Computed values

ordered Ga0.25Al0.75P0.25As0.75 (Cm, no. 8) by hybrid DFT (HSE06) => calculated lowest direct band-gap energy E_dir 2.399 eV
B4P2AsSb (P-4m2, no. 115) by hybrid DFT (HSE06) => calculated lowest direct band-gap energy E_dir 1.544 eV
AlNbO4 (P2/c, no. 13) by B3PW91 => calculated lowest direct band-gap energy E_dir 5.185 eV
ordered Sn0.75Ge0.25S1.5Se0.5 (P3m1, no. 156) by r2SCAN+rVV10 => calculated lowest direct band-gap energy E_dir 0.955 eV
LiSrP (P-6m2, no. 187), -2.4% (11-20) biaxial strain by hybrid DFT (HSE06) => calculated lowest direct band-gap energy E_dir 1.779 eV, energy relative to the unstrained structure 9.330 meV/atom, average in-plane stress (σ_xx + σ_yy)/2 (tensile > 0) -2.916 GPa
Sc3GaAl2N6 (P3m1, no. 156) by evGW@r2SCAN => calculated lowest direct band-gap energy E_dir 4.952 eV
Ba4AsSe2Cl (P2/m, no. 10) by hybrid DFT (HSE06) => calculated lowest direct band-gap energy E_dir 1.198 eV
ordered YSc0.5In0.5N2 (Cmmm, no. 65) by DD-RSH-CAM => calculated lowest direct band-gap energy E_dir 2.070 eV